SrAg2GaSi (I4mm), (100) surface, 6.7 Å film
functional: DFT-r2SCAN
workfunction: 3.81 eV

Sc3Pd2Cu (P-3m1), Hf substituting for Sc (next to 1 Cu and 7 Pd), 1 in 18
functional: v2-sregTM
electronic DOS in a window of about ±0.4 eV centered on the Fermi energy: 0.753 states/eV per atom

Ga₃Rh₂RuSc₃ (P6̄2m, no. 189)
functional: DFT-PBEsol
remark: without LO-TO splitting
highest Γ-point phonon frequency: 260 cm⁻¹

Fr2AgGaF6 (Fm-3m), Cd substituting for Ga, 1 in 4
functional: r2SCAN+rVV10
remark: doubtful: it includes the strain energy of another functional's geometry
ΔE_sub: 3.16 eV